G₀W₀@r2SCAN (with r2SCAN's spin-orbit coupling added) predicts that cubic pyrochlore Ca₂Ta₂O₇ has a calculated minimum direct band gap (G0W0+SOC) of 4.63 eV and a calculated difference between the direct and fundamental band gaps (G0W0+SOC) of 0.00 eV.
G₀W₀@r2SCAN (with r2SCAN's spin-orbit coupling added) gives rhombohedral Zn₂SiS₂ (R3m) a calculated minimum direct band gap (G0W0+SOC) of 2.30 eV and a calculated difference between the direct and fundamental band gaps (G0W0+SOC) of 0.00 eV.